Calculated properties

[r2SCAN+rVV10] amorphous Sn54Al24Zn22 oxide (remark: a learned potential made the glass): harmonic phonon specific heat at 500 K = 0.525 kJ/(kg K), harmonic phonon specific heat at 600 K = 0.545 kJ/(kg K)
[r2SCAN+rVV10] a-Zn0.67Ga0.25In0.08O1.16 (remark: a learned potential made the glass): harmonic phonon specific heat at 100 K = 0.224 kJ/(kg K), harmonic phonon specific heat at 150 K = 0.318 kJ/(kg K), harmonic phonon specific heat at 200 K = 0.389 kJ/(kg K), harmonic phonon specific heat at 250 K = 0.441 kJ/(kg K), harmonic phonon specific heat at 300 K = 0.478 kJ/(kg K), harmonic phonon specific heat at 400 K = 0.525 kJ/(kg K)